AuCs17Pr18S36 in P3m1 by HSEsol -> volume 30.8 Å³ per atom
Nb4Au2TlCN in R3m by r2SCAN -> density 11.62 g/cm³, energy above competing phases 100 meV/atom, cohesive energy 5.68 eV/atom, states at Fermi level 0.35 per eV per atom
AlBaPt in P4/nmm by r2SCAN -> volume 29.1 Å³ per atom
Zn8Te2Se5S in P3m1 by HSE06 -> calculated band gap 1.30 eV
SrAcAlTiO6 in P4/nmm by HSE06 -> calculated least direct gap 4.65 eV, calculated band gap with spin-orbit coupling 4.64 eV, density 6.95 g/cm³, energy above competing phases -4 meV/atom
LiNiO4V in Pnma by r2SCAN+U -> volume 10.5 Å³ per atom
AlGeTe in P-3m1 by the study of doping limits (r2SCAN+rVV10, against HSE06's band edges) -> p-type doping limit above the valence-band top -0.59 eV, n-type doping limit below the conduction-band bottom 0.30 eV
Be11CuSe12(100) surface in Fdd2 by r2SCAN -> surface energy 0.06 J/m²